DFT results

Q: What does HSE give for monoclinic HgAgCuSiSe$_2$Te$_2$ [C2, No. 5]?
A: The volume per atom is 27.1 Å³/atom.